Computed values

Calculations on IrGe4 (0001)/trigonal SiO2 (10-10) with r²SCAN+rVV10 yield a minimum interfacial distance of 1.79 Å. With r²SCAN+rVV10, we obtain for cubic LaAlO3 (110)/trigonal SiO2 (10-10) a minimum interfacial distance of 1.59 Å. Calculations on ScAl3 (110)/t-HfO2 (100), coincidence cell 2 with r²SCAN+rVV10 yield a minimum interfacial distance of 1.82 Å and an interface dipole Δ of 1.39 eV. Calculations on Fm-3m YH2(111) on Pnma GeS(100) with r²SCAN+rVV10 yield a minimum interfacial distance of 2.51 Å and an interface dipole Δ of -0.715 eV. Calculations on Rh2P (100)/Bi2OS2 (001) with r²SCAN+rVV10 yield a minimum interfacial distance of 2.33 Å and an interface dipole Δ of 0.654 eV. With r²SCAN+rVV10, we obtain for Ag (100)/Cu2ZnGeTe4 (100), coincidence cell 3 a minimum interfacial distance of 2.65 Å and an interface dipole Δ of -0.296 eV. Calculations on PtGe2 (110)/LaCuOSe (100) with r²SCAN+rVV10 yield a minimum interfacial distance of 1.92 Å and an interface dipole Δ of 1.21 eV. Calculations on IrGe4 (10-11)/SrSe (100) with r²SCAN+rVV10 yield a minimum interfacial distance of 2.78 Å and an interface dipole Δ of 1.32 eV.